Crystal & Case & Theory & Remark & ¹¹⁵In NMR quadrupolar coupling parameter C_Q [MHz] & EFG asymmetry parameter η \\
\hline
underdense amorphous InGaZnO$_{4}$ of density 5.24 g/cm³ & In atom (bonded to 4 O; 3.84 Å from the defect) at an O vacancy holding two H (charge 0; as two H on metals; the missing O was bonded to 2 Ga and 1 Zn; nearest metals Ga at 1.9 Å, Zn at 2.1 Å, Ga at 2.2 Å, In at 3.4 Å and Ga at 3.7 Å) & r2SCAN & such values missed their lab check, which had only other elements; a learned potential made the glass & 350 & 0.39 \\